compound & space group & system & method & remark & result \\
\hline
Ge$_5$Si$_5$C$_2$ & #156 & neutral silicon on the carbon site (SiC) (4-fold site), 36-atom supercell & r2SCAN & - & mean outward shift of the defect site's first shell of neighbours 0.262 Å; largest shift of a host atom 0.298 Å \\
D022 vanadium trialuminide & - & hafnium-on-aluminum substitution (Hf$_{\mathrm{Al}}$) (site 2 of 2), site fraction 1/27 & optB88-vdW & doubtful: it includes the strain energy of another functional's geometry & substitution energy 1.4 eV \\
Ti$_{13}$Ni$_2$ & #2 & - & PET-OMat-S (machine-learned potential) & - & bulk modulus 110 GPa \\
(11-20) KScSe$_2$ surface & #164 & 13.7 Å thick film & WC & - & calculated band gap 1.4 eV \\